DFT results

r2SCAN meta-GGA run on amorphous phase of InGaZnO4 (270 K/ps quench), O atom (bonded to 2 In, 1 Ga and 1 Zn; 3.25 Å from the defect) at interstitial H (charge -1; as a hydroxyl; nearest metals Zn at 2.5 Å, In at 2.7 Å, Ga at 2.9 Å, In at 3.0 Å and In at 3.0 Å) (remark: such values missed their lab check; a learned potential made the glass; it may ionize in a larger cell; metals trap two of the electrons, and in HSE06 such forms are almost never as stable as charge +1) finished: ¹⁷O quadrupolar coupling constant C_Q = -2.85 MHz, asymmetry parameter η of the electric field gradient tensor = 0.56